an N vacancy near the interface of SiO2 on the polar faces of GaN, 1.3 Å into the GaN from interface 1, the Ga face, (0001), of GaN against SiO2, at a site bonded to 4 Ga by TASK (remark: one site in one model; a metastable level in HSE06; the defect moves or rebonds away from this site; includes a wider rearrangement of the stack; a lower state of another sort isn't counted; not converged with the cell's size; the same calculation in HSE06 missed its lab check) -> trap energy E_T − E_V for the +3/+2 transition, with respect to the GaN valence band 1.44 eV
wurtzite aluminum nitride, C_{N}-Ge_{Al} associate, charge -1, spin 1/2, about Cs symmetry, nucleus: C with 1 Ge at 1.91 Å and 3 Al at 1.93 to 1.95 Å, part of the defect, 1.91 Å from the atom with the most spin by DD-PBE0 on HSE06 geometries (remark: this charge is never the stable one; rough, as it's sensitive to the k-mesh) -> ¹³C isotropic hyperfine parameter a_iso 2.65 MHz, ¹³C anisotropic hyperfine parameter b (A∥ = a + 2b) 0.80 MHz
the reaction cyclo[CH(SiCl)CHCHCHCH]* → cyclo[CH(Si)CHCHCHCH]* + Cl* on Sc/Si-terminated ScSi(010) (axes c < a < b) by rev-vdW-DF2 (remark: not checked against measurements) -> reaction energy relative to isolated adsorbed species, without coadsorbate interactions -1.90 eV
amorphous GaZnO_x (Ga/Zn = 1/2), Zn atom (bonded to 4 O; 3.54 Å from the defect) at an O vacancy (charge +2; the missing O was bonded to 1 Ga and 2 Zn; nearest metals Zn at 2.0 Å, Ga at 2.0 Å, Zn at 2.2 Å, Ga at 3.2 Å and Zn at 3.2 Å) by LAK on r2SCAN geometries (remark: such values missed their lab check; a learned potential made the glass; includes a lasting rearrangement of the glass; the sign means little, as η is near 1) -> ⁶⁷Zn quadrupole coupling constant (C_Q) -27.3 MHz
gallium arsenide in F-43m, cubic, gold on the gallium sublattice at the Ga-core Lomer dislocation, Burgers vector 1/2⟨110⟩, line along ⟨110⟩, glide plane (001), core structure: 5/7 ring, one defect per 16.0 Å of line by DFT-r2SCAN (remark: not checked against measurements; the crystal between the cell's cores is strongly sheared) -> bulk defect level (+1/0) above E_v 0.02 eV, bulk defect level (0/-1) above E_v 0.27 eV, bulk defect level (-1/-2) above E_v 0.57 eV
gas-phase oxidative addition Ru(cymene) + CH3OH → RuH(cymene)(CH3O), cymene: p-cymene by ωB97X-D3(BJ) -> d(O–H) of the broken bond in the product 2.52 angstrom, Mayer bond order of the broken O-H bond in the product 0.00, length of the newly formed Ru–O bond in the product 1.91 angstrom, Mayer's bond order for the new ruthenium-oxygen bond in the reaction product 0.78, length of the newly formed Ru–H bond in the product 1.61 angstrom, Mayer's bond order for the new ruthenium-hydrogen bond in the reaction product 0.94
Rh(EtCp)(chd) adsorbed on Rh(211) precovered with 1.1 (EtCp) per nm², 1.78 nm² cell, chd: 1,3-cyclohexadiene by r2SCAN+rVV10//rev-vdW-DF2 (remark: the same calculation in rev-vdW-DF2 missed its lab check on clean surfaces; an adsorbate's ring lies on the surface, and has nearly left its metal; the slab's lower magnetic state isn't used) -> E_ads (negative if bound) -3.82 eV, ΔΔE_ads vs. clean surface (positive = weaker binding) 0.41 eV
amorphous Si2N2O, reaction Si-N + H2S → Si-SH + H-N of one molecule with one Si-N bond, at one 1.87 Å bond picked for a low transition state and for a low product, with the attacked Si bonded to 1 O and 3 N, and the leaving N to 3 Si at angles of 89° and 153° to the bond by transition-state theory on r2SCAN+rVV10 (remark: not checked against measurements; a learned potential made the glass; a higher saddle may lie on the way; no tunnelling or back reaction) -> log₁₀ A (pre-exponential factor A in s⁻¹, with zero-point correction, 900 °C) 12.5
amorphous mixed oxide of indium, gallium and zinc in the atomic proportions 10:1:1, O atom (neighbours Ga at 1.85 Å (which has 4 O), In at 2.05 Å (4 O), In at 2.46 Å (6 O); 3.06 Å from the defect) at an O vacancy (charge +1; the missing O was bonded to 3 In; nearest metals In at 2.2 Å, In at 2.3 Å, In at 2.8 Å, Zn at 3.6 Å and In at 3.7 Å) by LAK on r2SCAN geometries (remark: a learned potential made the glass; it may ionize in a larger cell; this form is never the stable one in HSE06) -> s-like net spin within the atom's PAW radius 0.005 electrons, atomic p spin population (PAW sphere) 0.056 electrons
amorphous InZnO_x (In/Zn = 5/1), O atom (neighbours Zn at 1.85 Å (which has 4 O), In at 2.04 Å (5 O), In at 2.04 Å (6 O)), defect-free, quenched sample 4, 1 eV broadening, energy scale calibrated to ZnO's measured peak by r2SCAN with half a core hole (remark: not checked against measurements; a learned potential made the glass) -> absolute height of the 1st of 2 peaks in the oxygen K-edge absorption spectrum 0.90 Mb, O K-edge XAS intensity at the top of peak 2 of 2 (as a cross section) 0.90 Mb
(110) surface of germanium with every outermost atom terminated by a single hydrogen atom, etch step (*Ge)(*GeH)2Ge• + Br2(g) → (*Ge)(*GeH)2GeBr + Br(g) (the dangling bond taking Br from Br2), 1.36 nm² cell by rev-vdW-DF2//r2SCAN+rVV10 (remark: not checked against measurements) -> energy required to desorb the volatile reaction product 0.92 eV
amorphous form of Ga2O3, H atom (neighbours Ga at 1.63 Å (which has 5 O), Ga at 1.65 Å (4 O); nearest O at 2.40 and 2.43 Å) at an O vacancy holding one H (charge 0; as H on metal; the missing O was bonded to 3 Ga; nearest metals Ga at 1.5 Å, Ga at 2.0 Å, Ga at 3.0 Å, Ga at 3.2 Å and Ga at 3.3 Å) by LAK on r2SCAN geometries (remark: not checked against measurements; a learned potential made the glass; this form is never the stable one in HSE06) -> isotropic ¹H HFCC 1.6 MHz, ¹H hyperfine coupling tensor principal component (smallest in magnitude) 0.6 MHz, middle eigenvalue of the ¹H hyperfine matrix (ordered by magnitude) 0.9 MHz, largest-magnitude principal value of the ¹H hyperfine tensor 3.3 MHz